| Crystal | Case | Functional | Remark | ¹H Fermi-contact hyperfine coupling, mean of the 6 sites with 1 bonded In and 1 bonded Zn [MHz] | ¹H A_iso, averaged over the 3 sites where it is bonded to 2 Zn [MHz] |
|---|---|---|---|---|---|
| InGaZnO4 (amorphous, low density, 5.53 g/cm³) | H that isn't a hydroxyl's at an O vacancy holding one H (charge 0; with one electron trapped on metals) | LAK on r²SCAN geometries | not checked against measurements; a learned potential made the glass; such forms are almost never the stable ones; most sites may ionize in a larger cell; some sites aren't minima in HSE06 | 97 | 126 |